DFT results

MEAM (force field) predicts that Mn [R-3m] (-2% biaxial strain in the (0001) plane) has a total energy per atom referenced to zero strain of 7.639 meV/atom and an average of the two in-plane principal stresses (tension taken as positive) of -5.087 GPa.
mBEEF gives SrPdF6 [Fm-3m] (+3% biaxial strain in the (001) plane) a total energy per atom referenced to zero strain of 12.39 meV/atom and an average of the two in-plane principal stresses (tension taken as positive) of 3.276 GPa.